First-principles data

Formula; Symmetry; Case; Method; Remark; Result
trigonal Y3PtPd2In3; P31m; V(Pd)^{0} center, 27-atom simulation cell; r2SCAN; -; density of states within about 0.4 eV of the Fermi level 0.635 states/eV per atom
hexagonal KLuO2; P63/mmc; (11-20) surface, 8.4 Å thick film; HSE06; -; "mean distance to the nearest neighbour 2.265 Å; distance between the film's outermost nuclei 8.231 Å; shortest distance between two atoms 2.083 Å"
Pb4SnSSe4; R3m; (11-20) surface, 8.5 Å film; r2SCAN; -; surface energy 0.25 J/m2
cubic Y4N3; Pm-3m; O(N) center, sublattice concentration 1/24; r2SCAN+D3(BJ)-ATM; doubtful; density of states within about 0.4 eV of the Fermi level 0.342 states/eV per atom
Sr3PdSn3Bi2; -; slab model of the (10-10) surface, ≈14-Å-thick layer with the outermost Sr substituted by Ca, indices in the ordered crystal's lattice basis; r2SCAN; -; density of states within about 0.2 eV of the Fermi level 0.287 states/eV per atom
Sc2NbSi2; P4/mbm; Zr substituting for Sc, 1 in 12; r2SCAN+SOC; doubtful: it includes the strain energy of another functional's geometry; substitution energy -0.47 eV
trigonal Ni3Cu2Ga; P-3m1; (10-10) surface, 10.3 Å thick film; PET-OMat-S (machine-learned potential); -; surface energy 1.88 J/m2
YMn2Ga2C; P4/mmm; -; r2SCAN; -; "lattice constant a 4.027 Å; lattice constant c 5.535 Å"